* W2Mo2Se7Te in Pm, neutral V_{Mo} (next to 5 Se and 1 Te), calculated in a cell of 24 atoms: rev-vdW-DF2 mean outward shift of the defect site's first shell of neighbours -0.070 Å, largest shift of a host atom 0.341 Å
* TiWNi2 in P4/mmm, (110) surface, 3.7 Å film: PBEsol surface energy 2.43 J/m2